Computed values

Within PBEsol, hexagonal Y-Os compound YOs (space group P6_3/mmc) is found to have an E_f of -0.11 eV/atom.